crystal, symmetry, case, measured, functional, remark, result
BiPd3Ca2, R-3m, "Pd_Bi^0, 24-atom supercell", -, r2SCAN, -, average outward displacement of the defect's nearest neighbors -0.058 angstrom; largest host-atom relaxation distance 0.147 angstrom
RuScSr2O6, R-3, "O_i^0, 30-atom supercell", -, r2SCAN, not the ground state, net spin magnetisation per cell 9 μB; largest atomic spin magnetic moment 1.733 μB
HfVGe, P4/nmm, "(001) surface, 21.6 Å film", -, r2SCAN, -, surface energy γ 2.4 J/m2
BiNbZr2, P4/mmm, -, -, HSE06, -, density of states N(E) averaged over approximately EF ± 0.2 eV 0.452 states/eV per atom; Fermi velocity averaged over the Fermi surface 5.387 10⁵ m/s
Au2NiSb6, P-31m, "(11-20) surface plane, thickness t = 13.6 Å", -, optB88-vdW, -, density of states N(E) averaged over approximately EF ± 0.2 eV 0.483 states/eV per atom
PtMgLiSb, F-43m, "Mg_Li^0, 32-atom supercell", -, HSE06, -, density of states N(E) averaged over approximately EF ± 0.4 eV 0.189 states/eV per atom
KNaLi2S2, P4mm, "Ba substituting for K, 1 in 4", -, MACE-MPA-0+D3(BJ) (machine-learned potential), -, energy of substitution -0.6 eV
Sc2MnAgC, P4/mmm, -, -, r²SCAN+rVV10, not the ground state, density of states N(E) averaged over approximately EF ± 0.4 eV 0.497 states/eV per atom; spin polarization around the Fermi energy -2.39 %; largest atomic spin magnetic moment 3.217 μB
matlockite-type CaHCl, -, "Na_Ca, substitution level 1/8", -, HSE06, -, theoretical widest band gap in the vicinity of the Fermi level 4.224 eV; theoretical E_LUMO − E_HOMO 0.000 eV
CuIr2La2, C2/m, "Cu_Ir^0, pure-element reservoirs, 30-atom supercell", -, r²SCAN+SOC, doubtful: it includes the strain energy of another functional's geometry, formation energy E_f 1.0 eV
Hf2N2O, P21/m, "(0 1 0) surface plane, thickness t = 5.1 Å", -, HISS, -, theoretical lowest direct bandgap 2.915 eV
Ga3InNAs3, Pm, "Vac_As^0 (next to 2 Ga and 2 In), 32-atom supercell", -, r2SCAN, -, density of states N(E) averaged over approximately EF ± 0.4 eV 0.124 states/eV per atom
NbAu2Zn3, P4/mmm, "(101) surface, 11.1 Å film", -, PET-OMat-S (machine-learned potential), -, surface energy γ 1.1 J/m2
Pd2IrCo3Y8, Pm, -, -, vdW-DF-C09, doubtful: it includes the strain energy of another functional's geometry, ΔEf -0.4 eV per atom
PdAu4In, C2/m, "(100) surface, 13.0 Å film", -, r²SCAN+SOC, doubtful: it includes the strain energy of another functional's geometry, surface energy γ 1.1 J/m2
PbO2, Pnma, -, "PbO2 (plattnerite, P42/mnm): density 9.64 g/cm³", r2SCAN, -, cell parameter a 8.085 angstrom; b 3.513 angstrom; unit-cell edge length c 5.633 angstrom; mass per unit volume 9.932 g/cm³; avg. NN distance rNN 2.211 angstrom; minimum distance between any two atoms 2.200 angstrom